Calculated properties

- clean (111) surface of Cu₂O, surface O atom (bonded to 2 Cu, and to Si of the adsorbate; 0.8 Å above the adsorbate-free surface's top heavy atom) beside reacted trisilylamine (split into H8NSi3 (on Cu and O) and H (on Cu)), adsorbed at a surface density of 0.81 × 10¹⁴ per cm²: r²SCAN+rVV10 (remark: another termination may be more stable; the surface is metastable, as it has a lower form; other products may be lower) shortest O–Cu bond length 1.84 Å, maximum O–Cu bond length 1.87 Å, interatomic distance of the O-Si bond (substrate to adsorbate) 1.63 Å